DFT-r2SCAN run on TlAuS (P4_2/nmc) finished: calculated band gap = 1.47 eV
DFT-r2SCAN run on HfTi3N (Pmn2_1) finished: volume = 15.6 Å³ per atom
DFT-r2SCAN run on HfTi2TaN4 (P6_3/mmc) (remark: the magnetic order is undecided) finished: largest atomic moment = 0.15 μB, magnetisation = 0.00 T, size of the spin polarisation at Fermi level = 0.00 %, lead of parallel spins over the best other order = 0.0 meV per magnetic atom
DFT-r2SCAN run on ReRu2Al3Ge2 (P4mm) finished: net magnetic moment = 0.00 μB per atom
DFT-HSE06 run on sulvanite Cu3VS4 (P-43m), temperature: 300 finished: lattice thermal conductivity in its best direction at 300 K by the Boltzmann equation in HSE06 = 7.73 W/(m K), mean lattice thermal conductivity with one isotope of each element at 300 K by the Boltzmann equation in HSE06 = 7.82 W/(m K), share of the heat-carrying phonons' scattering that is by four-phonon collisions at 300 K by the Boltzmann equation in HSE06 = 16.7 %, free path beyond which half of the heat is carried at 300 K by the Boltzmann equation in HSE06 = 196.8 nm, lattice thermal conductivity along a at 300 K by the Boltzmann equation in HSE06 = 7.73 W/(m K), lattice thermal conductivity along b at 300 K by the Boltzmann equation in HSE06 = 7.73 W/(m K)
DFT-r2SCAN run on PrTiN2 (Pmmn) finished: bulk modulus = 177 GPa
Meep, on r2SCAN run on L12 MnNi3 (Pm-3m) finished: wire-grid extinction ratio at 193 nm = 10.8 dB, wire-grid transmittance at 193 nm = 26 %
r2SCAN+rVV10 run on Ga3AsSe2 (P3m1) finished: net magnetic moment = 0.00 μB per atom
DFT-r2SCAN run on Cs2Cu5NiSe6 (P-4m2) finished: volume = 22.6 Å³ per atom
AMSET without the carriers' screening of phonons (r2SCAN's bands fitted to HSE06's, with spin-orbit coupling) run on Tl2GeTe3 (P2_1/c), temperature: 600, bands: hse06, carriers: holes, doping: 19 finished: Seebeck coefficient with 10¹⁹ holes per cm³ at 600 K by AMSET = 299 μV/K, peak power factor with holes at 600 K by AMSET = 6.1 μW/(cm K²), peak power factor with holes at 600 K by AMSET along the best axis = 9.8 μW/(cm K²), ratio of the best axis's peak power factor with holes at 600 K by AMSET to the worst axis's at that doping = 3.0, peak figure of merit with holes at 600 K for an assumed lattice = 0.31
r2SCAN+U run on orthorhombic SnWO4 finished: formation energy = -1.97 eV per atom [expt.: SnWO4 (phase not stated): formation enthalpy -1163 kJ/mol (298 K)]
r2SCAN+rVV10 run on Cu2S (Pn-3m) finished: density = 4.53 g/cm³, energy above competing phases = 146 meV/atom, cohesive energy = 3.86 eV/atom [expt.: Cu2S (phase not stated): cohesive energy 3.55 eV per atom (heats of formation); Cu2S (rhombic, P21/c): density 5.6 g/cm³ (288 to 298 K)]
DFT-PBEsol run on NiGe2SiO7 (P1) finished: shear modulus = 73 GPa, Young's modulus = 189 GPa
r2SCAN+U run on K2CuV2O7 (P-42_1m) finished: density = 2.96 g/cm³, energy above competing phases = 4 meV/atom
DFT-r2SCAN run on Y5As4Se (I4/m), spin-orbit: if heavy finished: phonon-limited resistivity at 300 K along the best direction in r2SCAN, with any correction for spin-orbit coupling = 17.38 μΩ cm, ratio of the highest to the lowest resistivity by direction in r2SCAN, with any correction for spin-orbit coupling = 1.06, phonon-limited resistivity at 77 K by Ziman's formula in r2SCAN, with any correction for spin-orbit coupling = 2.39 μΩ cm, rise of the phonon-limited resistivity with temperature at 300 K in r2SCAN, with any correction for spin-orbit coupling = 0.369 % per K, Drude lifetime of the electrons at 300 K in r2SCAN, with any correction for spin-orbit coupling = 21.9 fs, plasma energy in r2SCAN, with any correction for spin-orbit coupling = 3.52 eV
r2SCAN+U run on MoF3 (R32) finished: formation energy = -2.69 eV per atom